First-principles data

- monoclinic Ga$_{2}$O$_{3}$, Ag$_{\mathrm{Ga}}$ center, Ga sublattice position coordinated by 6 O atoms, mean separation 2.00 Å, total spin magnetization 2 μB (charge state 0), 1 μB (charge state -1): DD-r²SCAN + one-dimensional multiphonon theory with HSE06 coupling (remark: from an extrapolated curve; depends on where the coupling is taken; such values missed their lab check badly, and real capture can be far faster) direct NMP electron capture cross section, 300 K, charge state 0 2e-21 cm²
- wurtzite GaN (space group P63mc), interstitial W, net spin 0 μB at charge +4 and 1 μB at charge +3, in a metastable form at charge +3: HSE06 + one-dimensional multiphonon theory (remark: the carrier changes its orbital on the way; from an extrapolated curve; other routes probably dominate; such values missed their lab check badly, and real capture can be far faster) direct NMP electron capture cross section, 300 K, charge state +4 1.5e-15 cm², direct NMP electron capture cross section, 150 K, charge state +4 5.6e-16 cm², direct NMP electron capture cross section, 450 K, charge state +4 3.5e-15 cm², direct multiphonon rate coefficient for electron capture at room temperature into the defect with initial charge q = +4 4e-08 cm³/s, thermal activation energy of σ$_{n}$ near 300 K, electron capture at q = +4 0.05 eV
- alpha-Al$_{2}$O$_{3}$ (space group R$\bar{3}$c), O$_{\mathrm{i}}$ center, spin-polarized, total moment 1 μB at charge state +1 and 0 μB at charge state 0: HISS + one-dimensional multiphonon theory with HSE06 coupling (remark: the carrier changes its orbital on the way; from an extrapolated curve; near or past the s-wave limit, so it only shows fast capture; depends on where the coupling is taken; such values missed their lab check badly, and real capture can be far faster) direct MPE hole capture cross section at room temperature (initial charge 0) 7.4e-14 cm²
- monoclinic ZrO2 (space group P21/c), Ru on Zr's site, net spin 1 μB at charge -3 and 0 μB at charge -4, in a metastable form at charge -3: DD-r²SCAN + one-dimensional multiphonon theory with HSE06 coupling (remark: one charge is never the lowest (negative U); a lower electronic state was found; the carrier changes its orbital on the way; one vibration describes it poorly; the repulsion is overstated; such values missed their lab check badly, and real capture can be far faster) direct NMP electron capture cross section, 300 K, charge state -3 1.7e-23 cm²
- 4H-SiC, Ir$_{\mathrm{Si}}$ center, at a hexagonal (h) Si lattice site, total spin moment 1 μB in the 0 charge state and 2 μB in the -1 charge state: HISS + one-dimensional multiphonon theory with HSE06 coupling (remark: from an extrapolated curve; such values missed their lab check badly, and real capture can be far faster) direct NMP electron capture cross section, 300 K, charge state 0 7.5e-18 cm²
- monoclinic HfO2 (space group P21/c), Zr on Hf's site next to a vacancy of O, on the O site with 4 Hf neighbours at a mean 2.20 Å, net spin 1 μB at charge -1 and 0 μB at charge -2: HSE06 + one-dimensional multiphonon theory (remark: the spin is unsure; such values missed their lab check badly, and real capture can be far faster) direct NMP electron capture cross section, 300 K, charge state -1 4.8e-18 cm², direct NMP electron capture cross section, 150 K, charge state -1 3.4e-19 cm², direct NMP electron capture cross section, 450 K, charge state -1 1.9e-17 cm², direct multiphonon rate coefficient for electron capture at room temperature into the defect with initial charge q = -1 4.5e-11 cm³/s, thermal activation energy of σ$_{n}$ near 300 K, electron capture at q = -1 0.09 eV
- indium gallium zinc oxide (InGaZnO$_{4}$) (space group P2/m), Sb$_{\mathrm{Ga}}$ center, cation-ordered structure, total magnetic moment 1 μB for q = +1 and 0 μB for q = 0: HSE06 + one-dimensional multiphonon theory (remark: one charge is never the lowest (negative U); near or past the s-wave limit, so it only shows fast capture; such values missed their lab check badly, and real capture can be far faster) direct NMP electron capture cross section, 300 K, charge state +1 4.1e-13 cm², direct NMP electron capture cross section, 150 K, charge state +1 4.3e-13 cm², direct NMP electron capture cross section, 450 K, charge state +1 3.8e-13 cm², direct multiphonon rate coefficient for electron capture at room temperature into the defect with initial charge q = +1 9.5e-06 cm³/s, thermal activation energy of σ$_{n}$ near 300 K, electron capture at q = +1 0.00 eV
- zinc-blende Si$_{0.5}$Ge$_{0.5}$ (space group F$\bar{4}$3m), Pd$_{\mathrm{Si}}$ center, ordered compound, not a random alloy, M$_{tot}$(q = +1) = 1 μB, M$_{tot}$(q = 0) = 0 μB: DD-r²SCAN + one-dimensional multiphonon theory with HSE06 coupling (remark: the same atoms are lower as another defect; the spin is unsure; from an extrapolated curve; near or past the s-wave limit, so it only shows fast capture; such values missed their lab check badly, and real capture can be far faster) direct MPE hole capture cross section at room temperature (initial charge 0) 1.7e-14 cm²
- β-Si3N4 (space group P63/m), Si on N's site next to a vacancy of N, on the N site with 3 Si neighbours at a mean 1.73 Å and the N site with 3 Si neighbours at a mean 1.74 Å, net spin 0 μB at charge 0 and 1 μB at charge -1, in a metastable form at charge -1: HSE06 + one-dimensional multiphonon theory (remark: one charge is never the lowest (negative U); depends on where the coupling is taken; such values missed their lab check badly, and real capture can be far faster) direct NMP electron capture cross section, 300 K, charge state 0 3.6e-21 cm², direct NMP electron capture cross section, 150 K, charge state 0 2.3e-21 cm², direct NMP electron capture cross section, 450 K, charge state 0 7.5e-21 cm², direct multiphonon rate coefficient for electron capture at room temperature into the defect with initial charge q = 0 4.9e-14 cm³/s, thermal activation energy of σ$_{n}$ near 300 K, electron capture at q = 0 0.03 eV
- diamond cubic Si (space group Fd-3m), Pd on Si's site next to interstitial H, net spin 1 μB at charge 0 and 0 μB at charge -1: DD-r²SCAN + one-dimensional multiphonon theory with HSE06 coupling (remark: the spin is unsure; one vibration describes it poorly; such values missed their lab check badly, and real capture can be far faster) direct NMP electron capture cross section, 300 K, charge state 0 2.1e-17 cm²
- alpha-quartz SiO$_{2}$ (space group P3$_{2}$21), Y$_{\mathrm{Si}}$ center, spin-polarized, total moment 1 μB at charge state 0 and 0 μB at charge state -1: HISS + one-dimensional multiphonon theory with HSE06 coupling (remark: it has rearranged away from the named sites; one vibration describes it poorly; the carrier changes its orbital on the way; from an extrapolated curve; other routes probably dominate; near or past the s-wave limit, so it only shows fast capture; such values missed their lab check badly, and real capture can be far faster) direct MPE hole capture cross section at room temperature (initial charge -1) 1.8e-14 cm²
- wurtzite AlN (space group P6$_{3}$mc), V$_{\mathrm{Al}}$–Y$_{\mathrm{Al}}$ pair, spin-polarized, total moment 3 μB at charge state 0 and 2 μB at charge state -1: HISS + one-dimensional multiphonon theory with HSE06 coupling (remark: the spin is unsure; from an extrapolated curve; other routes probably dominate; depends on where the coupling is taken; such values missed their lab check badly, and real capture can be far faster) direct MPE hole capture cross section at room temperature (initial charge -1) 6.4e-20 cm²
- c-In$_{2}$O$_{3}$, S$_{\mathrm{O}}$ center, spin-polarized, total moment 1 μB at charge state +1 and 0 μB at charge state 0: HSE06 + one-dimensional multiphonon theory (remark: one charge is never the lowest (negative U); other routes probably dominate; such values missed their lab check badly, and real capture can be far faster) direct NMP electron capture cross section, 300 K, charge state +1 6.9e-15 cm², direct NMP electron capture cross section, 150 K, charge state +1 1.4e-14 cm², direct NMP electron capture cross section, 450 K, charge state +1 4.4e-15 cm², direct multiphonon rate coefficient for electron capture at room temperature into the defect with initial charge q = +1 1.7e-07 cm³/s, thermal activation energy of σ$_{n}$ near 300 K, electron capture at q = +1 -0.03 eV